Simulation summary

Calculations on C16H17IO3 (P-1, no. 2) with r2SCAN+rVV10 yield a m_e* of 6.10 m_0.

Calculations on antarcticite (CaCl2·6H2O) with r2SCAN+rVV10 yield a m_e* of 0.47 m_0.

Calculations on Br3ClCs2Pt (Amm2, no. 38) with r2SCAN+rVV10 yield a m_e* of 0.91 m_0.

Calculations on C4H12CuN10O8 (P21/c, no. 14) with r2SCAN+rVV10 yield a m_e* of 11.00 m_0.